Calculated properties

Ge2TeS3 (space group C2, No. 5), under uniaxial strain of +1% in the [010] direction, other dimensions fixed
functional: HSEsol
calculated energy gap: 2.56 eV

MoNi2Ag (space group P4/mmm), on the lattice of MoNi2Zn
functional: r²SCAN
calculated energy gap: 0.00 eV

BaSrPt2Ga3 (space group Cm, No. 8)
functional: r²SCAN
calculated energy gap: 0.00 eV

C2As2F12N2Te4 (space group P21/c)
functional: HSE06+D3
calculated energy gap: 2.21 eV

InAl5P2As4 (space group P3m1, No. 156), under an applied pressure of 2 GPa
functional: HSE06
calculated energy gap: 1.27 eV

InSbTe2 (space group C2/m, No. 12), under an applied pressure of 4 GPa
functional: LDA
calculated energy gap: 0.00 eV

Zn2GaIn (space group Pmma, No. 51), same cell size and shape as Zn2GaAl
functional: MS-PBEl
calculated energy gap: 0.00 eV

MgHg3S4 (space group C2/m, No. 12), same cell size and shape as MgHg3Se4
functional: GGA-PBEsol
calculated energy gap: 0.55 eV

YbLa2O4I (space group P4/mmm, No. 123), under biaxial strain of +2% in the (001) plane
functional: r²SCAN
remark: 4f levels left out
calculated energy gap: 3.14 eV

Hf3Pb2 (space group P4/mbm, No. 127)
functional: GGA-PBEsol
calculated energy gap: 0.00 eV

AlIn3Se4 (space group P1, No. 1)
functional: PBEsol+D3(BJ)
calculated energy gap: 0.69 eV

CuAgZnSiSe2Te2 (space group C2, No. 5)
functional: HSE06
calculated energy gap: 0.92 eV